DFT results

Within r2SCAN+rVV10, the reaction Si-N + H2 → Si-H + H-N of one molecule with one Si-N bond in a-SiCN:H (21 at.% H, Si₄₆N₃₂C₂₆H₂₈) (at one 1.94 Å bond picked for a low transition state, with the attacked Si bonded to 2 N and 2 C, and the leaving N to 3 Si at angles of 103° and 144° to the bond, with the molecule beside it, before it reacts) (remark: the glass is a bond-switching model) is found to have a distance from the attacked Si to the leaving N of 1.93 Å, a distance from the attacked Si to the molecule's attacking H of 2.63 Å, a distance from the molecule's attacking H to the transferred H of 0.74 Å and a distance from the leaving N to the transferred H of 3.31 Å.